Simulation summary

formula, symmetry, theory, result
NbO12Pa3Tl4, Im-3m, r2SCAN meta-GGA, mean Bader charge (Tl) 0.75 e; mean Bader charge (Pa) 2.98 e; mean Bader charge (Nb) 2.87 e; mean Bader charge (O) -1.23 e
OS2Sm2, P21/c, r2SCAN meta-GGA, mean Bader basin volume (Sm) 16.9 Å³; mean Bader basin volume (O) 13.2 Å³; mean Bader basin volume (S) 28.1 Å³